Compound & System & Theory & Remark & O K-edge XANES onset energy at σ = 0.25 Mb [eV] & O K-edge XAS centroid (528–548 eV) [eV] & E_peak (O K-edge XAS, peak 1 of 3) [eV] & Energy of the 2nd of 3 peaks in the O K-edge XANES [eV] & Energy of the 3rd of 3 peaks in the O K-edge XAS spectrum [eV] \\
\hline
amorphous InGaZnO4 cooled from the melt at 270 K/ps & O atom (neighbours In at 2.11 Å (which has 5 O), In at 2.25 Å (6 O), In at 2.27 Å (6 O), In at 2.39 Å (6 O)), no defects, quench #3, broadening = 1 eV, energy calibrated to expt. ZnO peak & r2SCAN with a full core hole & such values missed their lab check; a learned potential made the glass & 531.31 & 537.90 & 532.9 & 537.3 & 545.7 \\